{"compound": "Mo at the Σ5 (210)[001] symmetric tilt grain boundary in fcc Ir", "system": "1.21 solute atoms per nm²", "method": "DFT (r2SCAN)", "remark": "this method missed its lab check", "segregation energy from its most stable site in bulk Ir (negative if bound) (most stable site) [eV]": -0.09}